At the DD-PBE0 on HSE06 geometries level, Ge on Y's site next to a vacancy of O in cubic Y2O3 (Ia-3) (charge 0, spin 1/2, on the Y site with 6 O at a mean 2.28 Å, about C1 symmetry, nucleus: O with 1 Ge at 1.92 Å and 3 Y at 2.31 to 2.44 Å, 1.92 Å from the atom with the most spin) (remark: this charge is never the stable one) shows an isotropic ¹⁷O hyperfine coupling a of -15.2 MHz, an axial ¹⁷O hyperfine coupling b (A∥ = a + 2b) of -7.78 MHz, a quadrupole coupling eQVzz/h of ¹⁷O of -3.17 MHz and a net spin on the atom (in its Voronoi cell) of 0.043 electrons.

At the DFT-r2SCAN level, S on a lattice site (SSi) in Si-I (uncharged) (remark: rough, as its electronic state depends on the k-points; sensitive to a small gap between the defect's levels) shows a stretching force constant between S and Si (the nearest Si) of 2.2 eV/Å² and a stretching force constant between S and Si (the 2nd to 4th nearest Si) of 0.1 eV/Å².